Calculated properties

Fm-3m Ag(111) on Pnma NaMgF3(101) by r2SCAN+rVV10 (remark: this method failed a lab check: work of separation) → work of separation 0.464 J m⁻²
PtSn/amorphous HfO₂ by DFT (r2SCAN) (remark: a learned potential made the glass; this method failed a lab check: effective work function on HfO₂) → effective work function (EWF) 4.43 eV
tetragonal MgHgTe₂ [I4̄2d] by hybrid DFT (HSE06) → theoretical smallest direct gap 1.63 eV, theoretical E_gap with SO coupling 1.35 eV
D019 YAl3 [P63/mmc] by DFT (r2SCAN) → crystal density 3.59 g/cm³, energy relative to competing phases -27 meV/atom, cohesion energy 4.19 eV per atom, DOS at E_F 0.34 per eV per atom [lab value: YAl3 (phase not stated): density 3.613 g/cm³ (X-ray density)]
tetragonal MoSi₂(001)/hexagonal GaN(101̄0) by r2SCAN+rVV10 → smallest cross-interface atomic separation 1.80 Å, interface dipole Δ 0.417 eV
cubic In₃ClF₂ [P2₁3] by DFT (r2SCAN) → crystal density 4.74 g/cm³, energy relative to competing phases 81 meV/atom, cohesion energy 3.20 eV per atom
Sr on amorphous HfO2 by DFT (r2SCAN) (remark: a learned potential made the glass; this method failed a lab check: effective work function on HfO₂) → effective work function (EWF) 3.20 eV
1L Bi₂Se₃ supported on Nb₂CS₂ by r2SCAN+rVV10 → unrelaxed work of separation W_sep 0.278 J m⁻², interfacial spacing 3.29 Å, contact work function 5.62 eV, change in vacuum level upon adsorption of the 2D material -0.121 eV
cubic TiN(100)/zircon-type HfSiO₄(110) by r2SCAN+rVV10 (remark: this method failed a lab check: work of separation) → work of separation 1.03 J m⁻²
orthorhombic Ru₅Si₃(110)/cubic SrTiO₃(110) by r2SCAN+rVV10 → smallest cross-interface atomic separation 1.84 Å, interface dipole Δ 0.625 eV
cubic NaF(100)/cubic BP(110), fit 2 by r2SCAN+rVV10 with HSE06 band edges → ΔE_v (NaF relative to BP) -2.48 eV, ΔE_c (NaF relative to BP) 4.40 eV
rhombohedral CaSnF₆(112̄0)/tetragonal HfO₂(001) by r2SCAN+rVV10 with HSE06 band edges → ΔE_v (CaSnF₆ relative to HfO₂) -2.58 eV, ΔE_c (CaSnF₆ relative to HfO₂) -0.915 eV
CaSn0.75Ge0.25O3/PbTiO3 on CaTiO3(001) by a dielectric-dependent hybrid+SOC → ΔE_v (CaSn₀.₇₅Ge₀.₂₅O₃ relative to PbTiO₃) -2.12 eV, theoretical band gap of CaSn₀.₇₅Ge₀.₂₅O₃ 5.07 eV, theoretical band gap of PbTiO₃ 2.16 eV
Ir₃Al/amorphous ZrO₂ by r2SCAN with HSE06 band edges (remark: a learned potential made the glass; doubtful) → barrier height Φ_Bp 3.38 eV
fcc Pt(100)/cubic NaCl(100) contact by r2SCAN+rVV10 with HSE06 band edges (remark: this method failed a lab check: a barrier's change between two metals on one substrate) → barrier height Φ_Bn 2.43 eV, barrier height Φ_Bp 4.25 eV
P-3m1 Ag2F(10-10) on P4/nmm LaCuOS(101) by r2SCAN+rVV10 with HSE06 band edges (remark: this method failed a lab check: a barrier's change between two metals on one substrate) → barrier height Φ_Bn 2.23 eV, barrier height Φ_Bp 0.626 eV
bilayer As₂S₃ by r2SCAN+rVV10 → layer-breathing force constant per unit area (K_z) 56.5 GPa/nm, interlayer sliding stiffness 15.7 GPa/nm, interlayer gap between outermost atomic planes 2.13 Å
R-3c GaF3(0001) on F-43m CdTe(111)A, fit 2 by r2SCAN+rVV10 → work of separation 1.07 J m⁻², smallest cross-interface atomic separation 2.27 Å, interface dipole Δ 1.90 eV
Cd₀.₆₂₅Zn₀.₃₇₅Se/Cd₀.₂₅Mg₀.₇₅S₀.₆₂₅Se₀.₃₇₅ interface on a (001) InP substrate by HSE06+SOC → ΔE_c (Cd0.25Mg0.75S0.625Se0.375 relative to Cd0.625Zn0.375Se) 0.735 eV, ΔE_v (Cd0.625Zn0.375Se relative to Cd0.25Mg0.75S0.625Se0.375) 0.796 eV, theoretical band gap of Cd0.625Zn0.375Se 1.62 eV, theoretical band gap of Cd₀.₂₅Mg₀.₇₅S₀.₆₂₅Se₀.₃₇₅ 3.15 eV
Im-3m V(110) on P63mc AlN(0001)A, fit 3 by r2SCAN+rVV10 (remark: this method failed a lab check: work of separation) → work of separation 4.27 J m⁻²
tetragonal Hf₃Te₂(001)/cubic LiCl(100) contact by r2SCAN+rVV10 with HSE06 band edges (remark: this method failed a lab check: a barrier's change between two metals on one substrate) → barrier height Φ_Bn 4.17 eV, barrier height Φ_Bp 3.72 eV
tetragonal SnO₂(110)/trirutile MgSb₂O₆(001), fit 2 by r2SCAN+rVV10 with HSE06 band edges → ΔE_v (SnO₂ relative to MgSb₂O₆) -0.376 eV, ΔE_c (SnO₂ relative to MgSb₂O₆) -0.796 eV
tetragonal Zr₃In₅Te₂ [I4/mmm] by DFT (r2SCAN) → cell volume per atom 23.7 Å^3/atom
Pt(001) on ZrO2(100) (polar orthorhombic hafnia structure) by r2SCAN+rVV10 → interfacial separation 1.69 Å
Os(0001) on TaC(110) (rock salt structure) by r2SCAN+rVV10 → work of separation 5.29 J m⁻², interfacial separation 2.09 Å
P42/mnm TiO2(100) on P42/mnm GeO2(110), fit 4 by r2SCAN+rVV10 with HSE06 band edges → ΔE_v (TiO₂ relative to GeO₂) 1.71 eV, ΔE_c (TiO₂ relative to GeO₂) 1.33 eV
In₀.₃₁₂₅Ga₀.₆₈₇₅As₀.₁₂₅Sb₀.₈₇₅/In₀.₅Al₀.₅As₀.₂₅Sb₀.₇₅ interface on a (001) GaSb substrate by HSE06+SOC → ΔE_c (In₀.₅Al₀.₅As₀.₂₅Sb₀.₇₅ relative to In₀.₃₁₂₅Ga₀.₆₈₇₅As₀.₁₂₅Sb₀.₈₇₅) 0.393 eV, ΔE_v (In₀.₃₁₂₅Ga₀.₆₈₇₅As₀.₁₂₅Sb₀.₈₇₅ relative to In₀.₅Al₀.₅As₀.₂₅Sb₀.₇₅) 0.256 eV, theoretical band gap of In₀.₃₁₂₅Ga₀.₆₈₇₅As₀.₁₂₅Sb₀.₈₇₅ 0.333 eV, theoretical band gap of In₀.₅Al₀.₅As₀.₂₅Sb₀.₇₅ 0.983 eV
hexagonal LiBaN [P6₃/mmc] by hybrid DFT (HSE06) → theoretical smallest direct gap 1.58 eV, theoretical E_gap with SO coupling 1.41 eV
Se in Cu by DFT (r2SCAN) → stacking-fault energy slope -9.56 mJ/m² per at.%, stacking fault energy (SFE) of the pure host 51.1 mJ/m², solute relaxation volume 7.65 Å³
Fd-3m Si(110) on F-43m BP(110) by r2SCAN+rVV10 → work of separation 2.73 J m⁻², smallest cross-interface atomic separation 1.99 Å, interface dipole Δ -0.475 eV
orthorhombic Sr₂PdO₃(001)/rhombohedral Al₂O₃(0001) by r2SCAN+rVV10 with HSE06 band edges → ΔE_v (Sr₂PdO₃ relative to Al₂O₃) 1.04 eV, ΔE_c (Sr₂PdO₃ relative to Al₂O₃) -5.12 eV
Fm-3m NaI(100) on R-3m NaInSe2(10-14) by r2SCAN+rVV10 with HSE06 band edges → ΔE_v (NaI relative to NaInSe₂) -0.528 eV, ΔE_c (NaI relative to NaInSe₂) 2.16 eV